InNiSc (Pmma, no. 51)
functional: DFT-r2SCAN
calculated band gap: 0.00 eV

V2Ba2O7 (P-1, no. 2), (0 0 1) slab
functional: r²SCAN+U
adsorption energy of H on an anion: 0.05 eV

CuNa2F4 (P2_1/c, no. 14)
functional: DFT-HSE06
remark: the magnetic order is undecided
net moment: 0.14 μB per atom

Cu3BiS4 (Pmn2_1, no. 31), (0 1 0) slab
functional: DFT-r2SCAN
adsorption energy of H by r2SCAN: -0.33 eV
adsorption energy of Cl by r2SCAN: 0.00 eV
adsorption energy of H less that of Cl by r2SCAN: -0.32 eV